DFT results

| formula | system | theory | remark | result |
|---|---|---|---|---|
| (110) surface of molybdenum with a 2×1 superstructure of oxygen in threefold hollows at half-monolayer coverage | C atom (bonded to 3 H and N; one of 8 alike) of intact adsorbed Hf(NMe2)4, coverage 0.89 per nm² | r²SCAN ΔSCF on r²SCAN+rVV10 geometries | its lab check passed, but had no case like this; partly dissociated, with a bond stretched by over 18%; at best metastable, as a reacted form is lower; the hole is probably overscreened in this small cell; a charge-transfer final state, so the main line may lie higher | binding energy of the C 1s photoemission line (zero at the Fermi level, calibrated using one measured line) 286.19 eV |
| bare RuAl(110) surface | C atom (bonded to 3 H and Al, and to Ru of the surface) of intact adsorbed AlMe2Cl, coverage 1.00 per nm² | RPBE ΔSCF on r²SCAN+rVV10 geometries | its lab check passed, but had no case like this; at best metastable, as a reacted form is lower | binding energy of the C 1s photoemission line (zero at the Fermi level, calibrated using one measured line) 283.81 eV |
| bare Co(0001) surface | C atom (bonded to 2 F and C, and to Co of the surface; one of 2 alike) of intact adsorbed hexafluorobutadiene, coverage 1.19 per nm² | r²SCAN ΔSCF on r²SCAN+rVV10 geometries | its lab check passed, but had no case like this | binding energy of the C 1s photoemission line (zero at the Fermi level, calibrated using one measured line) 287.67 eV |
| Ru(0001)-(2×2) with 0.25 ML of O in hcp sites | C atom (bonded to 3 F and C; one of 2 alike) of intact adsorbed hexafluoroacetylacetone (enol), coverage 0.99 per nm² | RPBE ΔSCF on r²SCAN+rVV10 geometries | its lab check passed, but had no case like this | binding energy of the C 1s photoemission line (zero at the Fermi level, calibrated using one measured line) 291.01 eV |
| hydroxylated monoclinic HfO<sub>2</sub>(-111) surface (2.3 terminal OH/nm², 2.3 bridging OH/nm²) | C atom (in C4H13HfN2; bonded to 3 H and N; one of 4 alike) of the adsorbed product of the step O-Hf(NMe2)3* → O-HfH(NMe2)2* + MeN=CH2 (earlier: Hf(NMe2)4 binds at O-H and loses NMe2 as HNMe2), coverage 0.76 per nm² | PBEsol ΔSCF on r²SCAN+rVV10 geometries | its lab check passed, but had no case like this; the product may have lower forms | C 1s core-electron binding energy (CEBE) from the adsorbate-free substrate's vacuum level on a scale anchored to one measured line 290.62 eV |
| amorphous SiO2 with 4.1 OH per nm² | C atom (in a molecule with no bond to the surface; bonded to 3 H and C) of intact adsorbed butanal, coverage 0.69 per nm² | r²SCAN ΔSCF on r²SCAN+rVV10 geometries | its lab check passed, but had no case like this; one small patch, and a learned potential made the glass; the surface is metastable, as it has a lower form; at best metastable, as a reacted form is lower | C 1s core-electron binding energy (CEBE) from the adsorbate-free substrate's vacuum level on a scale anchored to one measured line 289.93 eV |
| silicon (100) surface in the 2×1 reconstruction with one hydrogen atom bonded to each dimer atom | C atom (in C10H24MoN3; bonded to 3 H and C; one of 6 alike) of the adsorbed product of the step Si-H* + Mo(NtBu)2(NMe2)2 → Si-Mo(NtBu)2(NMe2)* + HNMe2, coverage 0.85 per nm² | HSE06 ΔSCF on r²SCAN+rVV10 geometries | its lab check passed, but had no case like this; the product may have lower forms | C 1s core-electron binding energy (CEBE) from the adsorbate-free substrate's vacuum level on a scale anchored to one measured line 289.57 eV |
| gaseous hexacarbonylchromium (Cr(CO)6) | C atom (bonded to O and Cr; one of 6 alike), isolated molecule | r²SCAN ΔSCF on r²SCAN+rVV10 geometries | - | C 1s ionization potential (IP, relative to vacuum, aligned to one experimental line) 293.56 eV; C 1s CLS relative to C coordinated to 4 H in an isolated CH<sub>4</sub> molecule 2.72 eV; initial-state contribution to the C 1s core-level shift relative to C bonded to 4 H in gas-phase CH<sub>4</sub> 4.21 eV; final-state contribution to the C 1s core-level shift relative to C bonded to 4 H in gas-phase CH<sub>4</sub> -1.49 eV |
| β-Si<sub>3</sub>N<sub>4</sub>(0001) (6.0 NH<sub>2</sub>/nm², 6.0 NH/nm²) | C atom (in C7H9Ru; bonded to 2 H and 2 C) of the adsorbed product of the step N-H* + Ru(EtCp)2 → N-Ru(EtCp)* + EtCpH, coverage 0.67 per nm² | r²SCAN ΔSCF on r²SCAN+rVV10 geometries | its lab check passed, but had no case like this; the product may have lower forms | C 1s core-electron binding energy (CEBE) from the adsorbate-free substrate's vacuum level on a scale anchored to one measured line 289.38 eV |
| bare TiN(100) surface | C atom (bonded to H and 2 C; one of 5 alike) of intact adsorbed aniline, coverage 0.86 per nm² | r²SCAN ΔSCF on r²SCAN+rVV10 geometries | its lab check passed, but had no case like this | binding energy of the C 1s photoemission line (zero at the Fermi level, calibrated using one measured line) 285.20 eV |
| Si<sub>0.5</sub>Ge<sub>0.5</sub>(100)-2×1 with 1 ML of H (one on every dimer atom) | C atom (in C2H5O; bonded to 2 H, O and C) of reacted MeCHO (turned into C2H5O (with H from the slab, on Si)), coverage 0.82 per nm² | PBEsol ΔSCF on r²SCAN+rVV10 geometries | one random arrangement of the alloy; other products may be lower | C 1s core-electron binding energy (CEBE) from the adsorbate-free substrate's vacuum level on a scale anchored to one measured line 290.80 eV |
| bare Ir(111) surface | C atom (in C6H5CoO; bonded to O and Co, and to Ir of the surface) of the adsorbed product of the step CoCp(CO)2 → Co(C5H5)(CO)* + CO*, coverage 0.98 per nm² | r²SCAN ΔSCF on r²SCAN+rVV10 geometries | its lab check passed, but had no case like this; the product may have lower forms | binding energy of the C 1s photoemission line (zero at the Fermi level, calibrated using one measured line) 285.65 eV |
| amorphous Al2O3 with 7.2 OH per nm² | C atom (bonded to 3 H and Si; C-Si 1.85 Å) of intact adsorbed trimethyl(pyrrolidino)silane, coverage 0.90 per nm² | PBEsol ΔSCF on r²SCAN+rVV10 geometries | its lab check passed, but had no case like this; one small patch, and a learned potential made the glass; the surface is metastable, as it has a lower form; a bond of the surface opens | C 1s core-electron binding energy (CEBE) from the adsorbate-free substrate's vacuum level on a scale anchored to one measured line 289.39 eV |
| pristine monoclinic ZrO<sub>2</sub>(-111) | C atom (in C4F4; bonded to 2 C, and to Zr of the surface) of reacted hexafluorobutadiene (split into C4F4 (on O and Zr) and 2 × F (on Zr)), coverage 0.75 per nm² | r²SCAN ΔSCF on r²SCAN+rVV10 geometries | its lab check passed, but had no case like this; other products may be lower; less sure, as electrons probably drifted into a level that the hole pulls down | C 1s core-electron binding energy (CEBE) from the adsorbate-free substrate's vacuum level on a scale anchored to one measured line 289.19 eV |
| bare W(110) surface | C atom (in C2H6Al; bonded to 3 H and Al, and to W of the surface) of reacted AlMe2Cl (split into C2H6Al (on W) and Cl (on W)), coverage 0.88 per nm² | RPBE ΔSCF on r²SCAN+rVV10 geometries | its lab check passed, but had no case like this; other products may be lower | binding energy of the C 1s photoemission line (zero at the Fermi level, calibrated using one measured line) 283.46 eV |
| bare NiAl(110) surface | C atom (bonded to N and 2 C; 3.2 Å above the adsorbate-free surface's top heavy atom) of intact adsorbed benzotriazole, coverage 1.08 per nm² | RPBE ΔSCF on r²SCAN+rVV10 geometries | its lab check passed, but had no case like this | binding energy of the C 1s photoemission line (zero at the Fermi level, calibrated using one measured line) 285.88 eV |
| gaseous N,N'-diisopropylformamidine (HiPr-fmd) | C atom (bonded to 3 H and C; the higher in binding energy of 2 such; one of 2 alike), isolated molecule | PBEsol ΔSCF on r²SCAN+rVV10 geometries | - | C 1s ionization potential (IP, relative to vacuum, aligned to one experimental line) 290.26 eV; C 1s CLS relative to C coordinated to 4 H in an isolated CH<sub>4</sub> molecule -0.58 eV |